Calculated properties

An ordered monolayer of the carboxylic acid C19H38O2 (R-COOH → RCOO* + H*, R = octadecyl, H* on a surface anion) on pristine (-111) facet of monoclinic-phase ZrO$_2$ (coverage 4.51 molecules nm⁻², 2 per surface cell) was studied in rev-vdW-DF2 (remark: this kind of calculation missed its lab check; such changes were mostly too negative), where its coating-induced vacuum level shift without band bending equals -1.33 eV.